Calculated properties

| formula | space group | theory | formation energy [eV per atom] |
|---|---|---|---|
| ZrNbSi$_{2}$Sb$_{2}$ | P4mm | r²SCAN | -0.54 |